Compound & Symmetry & Case & Theory & Remark & Result \\
\hline
LaOs2C2 & Fddd & - & r2SCAN meta-GGA & - & net spin moment 0.0 Bohr magnetons per atom \\
KGdO$_{2}$ & R-3m, no. 166 & - & r2SCAN meta-GGA & - & formation energy -2.9 eV/atom \\
PON & I212121 & (101) surface & r2SCAN meta-GGA & may be polar & γ$_{surf}$ 2.0 J/m2 \\
Ge3SiO8 & P3221 & - & r2SCAN meta-GGA & - & volumetric mass density 3.89 g/cm³; decomposition energy (negative if stable) 51 meV atom⁻¹; crystal binding energy relative to isolated atoms 5.32 eV/atom \\
Be$_{3}$Te$_{2}$Se & Cmc2$_{1}$, no. 36 & temperature: 300, carriers: holes, doping: 19 & r2SCAN's bands with HSE06's correction to the gap (with spin-orbit coupling) & - & calculated energy gap including spin-orbit interaction 2.97 eV \\
NdNiSi2 & Cmcm & - & r2SCAN meta-GGA & - & volumetric mass density 6.27 g/cm³; decomposition energy (negative if stable) -33 meV atom⁻¹; DOS at E$_{F}$ 0.42 per eV per atom \\
Rh$_{3}$Ga$_{5}$Ge$_{2}$ & I-43m, no. 217 & - & r2SCAN meta-GGA & - & V/N 16 Å3/atom \\
BaThSc$_{2}$Si$_{2}$ & P4/nmm, no. 129 & - & r2SCAN meta-GGA & - & net spin moment 0.1 Bohr magnetons per atom \\
ZrN/1.8 nm HfO$_{2}$/0.5 nm SiO$_{2}$ gate stack (cap plane: 1 Y, O-plane vacancies: 3, contact-plane vacancies: 4) & - & - & LDA & - & V$_{T}$ 0.270 V; log10 of the gate leakage current density -2.55 A/cm²; channel sheet density N$_{s}$ 7.91 10¹²/cm²; effective metal work function 4.46 eV; work of separation W$_{sep}$ 9.01 J/m2 \\
Heusler Pd$_{2}$HfAl & - & - & r2SCAN meta-GGA & - & V/N 16 Å3/atom \\
LaWO$_{4}$Cl & Pnma, no. 62 & - & G0W0@r2SCAN & - & calculated QP gap at the G0W0 level 5.54 eV \\
zinc hexathiohypodiphosphate & C2/m, no. 12 & - & an optimally tuned hybrid (PBE-based) & - & tuned short-range Fock exchange fraction α 28.1 %; position variance ⟨r²⟩ − ⟨r⟩² of the tuning Wannier function 2.18 Å² \\